Calculated properties

[PBEsol] ordered Sn0.25Si0.75C (#156), neutral point defect V_Sn, 32-atom cell (remark: doubtful: the moment doesn't fit the electron count, so bands are partly filled on this k-mesh): total spin magnetic moment of the cell = 0.817 μ_B, largest atomic spin magnetic moment = 0.305 μ_B
[optB88-vdW] half-Heusler LuNiSb (F-43m), (110) surface, 8.7 Å film (remark: doubtful: it includes the strain energy of another functional's geometry): γ_surf = 1.44 J m⁻²
[LDA] ordered Zr0.25Ti0.75Si (#6), neutral point defect V_Zr, 32-atom cell: electronic density of states near the Fermi level (within about 0.4 eV) = 0.504 states/eV per atom
[PBEsol] TaW (Pm-3m): electronic density of states near the Fermi level (within about 0.4 eV) = 0.677 states/eV per atom, ħω_p (directional average) = 8.219 eV, ρ × λ (directional average) = 6.104 10⁻¹⁶ Ω m², ΔE_mix vs. Im-3m W and Im-3m Ta = -99.53 meV per atom
[PBEsol] rock-salt sodium bromide, point defect Hg_Na, 1 in 16: substitution energy E_sub = 3.31 eV
[PBE] ordered Sn0.5Si0.5C (#186): εs = 12.2
[PBEsol] NbWMo (#42), (100) facet, 7.9 Å film: γ_surf = 3.61 J m⁻²
[PBEsol] Y2Al3N5 (#166): cell length a = 3.127 Å, c lattice constant = 37.83 Å
[PBE] SnSSe, two-dimensional structure (remark: doubtful): E_vac − E_VBM = 6.42 eV
[r²SCAN+rVV10] NaYAsBr (#160) (remark: doubtful: it includes the strain energy of another functional's geometry): formation energy = -1.60 eV per atom
[PBE] BaHfSbBi (#160), (11-20) facet, 8.8 Å film: avg. NN distance rNN = 3.002 Å, slab thickness d between the centres of the outermost atoms = 7.181 Å, minimum nearest-neighbour distance = 2.799 Å
[rev-vdW-DF2] ZrSSe (#12), two-dimensional structure, 1 layer: energy of cleavage = 0.31 J m⁻²
[PBEsol] BaSrMn2O6 (P-6m2) (remark: not the ground state): net magnetization = 0.60 μ_B/atom
[PBE] scheelite-type zirconium orthogermanate, (001) facet, 5.3 Å film (remark: doubtful: it includes the strain energy of another functional's geometry): γ_surf = 0.92 J m⁻²
[PBEsol] AuMn (#221), neutral point defect Mn_Au, 32-atom cell, Au-rich: energy of formation = 1.26 eV
[PBE+D4] GaAlInP3 (#156), point defect Zn_Al, 1 in 4 (remark: doubtful: it includes the strain energy of another functional's geometry): substitution energy E_sub = 1.26 eV